DFT results

| Crystal | Space group | Method | Calculated band gap [eV] |
|---|---|---|---|
| Na2O2 | P-62m, #189 | r2SCAN+rVV10 | 2.5 |